Calculated properties

| Formula | Case | Method | Remark | Energy of mixing from PbS and GeS as such sheets [meV/atom] |
|---|---|---|---|---|
| PbGeS2 | isolated sheet | SevenNet-l3i5 (machine-learned potential) | doubtful: the cell and its end members may not have kept one structure | 25.02 |